According to r2SCAN meta-GGA, Cs₄NaAu₃ (Pmm2, No. 25) has a formation energy per atom of -0.2 eV per atom.
At the r2SCAN+rVV10 level, Cs2MnSiSe4 (Fddd) shows a formation energy per atom of -1.1 eV per atom.
At the r2SCAN meta-GGA level, CaY₂Ru (P4/mmm, No. 123) shows a formation energy per atom of -0.2 eV per atom.
At the r2SCAN+U+rVV10 level, YCu2Br6 (C2/c) shows a formation energy per atom of -1.2 eV per atom.
According to r2SCAN meta-GGA, Sc₂Ni₁₂Ge₇ (P-6, No. 174) has a formation energy per atom of -0.5 eV per atom.
According to r2SCAN meta-GGA, SrWO₄ (P2₁/c, No. 14) has a formation energy per atom of -2.8 eV per atom. Experiment gives SrWO4 (I41/a) a formation enthalpy of -393 kcal/mol (298 K).
According to r2SCAN meta-GGA, VPd₅ (Amm2, No. 38) has a formation energy per atom of -0.2 eV per atom.
At the r2SCAN meta-GGA level, LaInGe (Cmcm, No. 63) shows a formation energy per atom of -0.7 eV per atom.
At the r2SCAN+rVV10 level, Na2CdTe2 (Ibam) shows a formation energy per atom of -0.9 eV per atom.
At the r2SCAN meta-GGA level, Na₃Ca₂TaS₆ (C2/m, No. 12) shows a formation energy per atom of -1.7 eV per atom.
At the r2SCAN meta-GGA level, Co₅Ni₆Pt (Cmmm, No. 65) shows a formation energy per atom of 0.0 eV per atom.
At the r2SCAN+rVV10 level, Tl₃Sc₂SbSe₆ (C2/m, No. 12) shows a formation energy per atom of -1.1 eV per atom.
According to r2SCAN meta-GGA, Ta2Ru5SiB2 (P4/mbm) has a formation energy per atom of -0.7 eV per atom.
At the r2SCAN+rVV10 level, C₁₇H₈F₃N₅ (P-1, No. 2) shows a formation energy per atom of -0.1 eV per atom.
According to r2SCAN meta-GGA, LaScRhSi2 (I-4m2) has a formation energy per atom of -1.0 eV per atom.
At the r2SCAN+rVV10 level, C₈H₈Cl₂CuNO₂ (P-1, No. 2) shows a formation energy per atom of -0.4 eV per atom.
According to r2SCAN+U, Tl₄AgNp₃O₁₂ (Im-3m, No. 229) has a formation energy per atom of -2.0 eV per atom.
According to r2SCAN+rVV10, La₆IrPt₂Br₃ (C2/m, No. 12) has a formation energy per atom of -1.5 eV per atom.
According to r2SCAN meta-GGA, Ba2GdO4 (I4/mmm) has a formation energy per atom of -2.9 eV per atom.
According to r2SCAN meta-GGA, Sc₄SiC₂Bi (P-6m2, No. 187) has a formation energy per atom of -0.7 eV per atom.
At the r2SCAN+U level, Ba₄YNp₃O₁₂ (C2/m, No. 12) shows a formation energy per atom of -3.4 eV per atom.
At the r2SCAN meta-GGA level, HfVSb (I4/mmm, No. 139) shows a formation energy per atom of -0.4 eV per atom.
At the r2SCAN meta-GGA level, CsK₂PuF₆ (R3, No. 146) shows a formation energy per atom of -3.4 eV per atom.
According to r2SCAN meta-GGA, WCrRh6 (P-6m2) has a formation energy per atom of -0.2 eV per atom.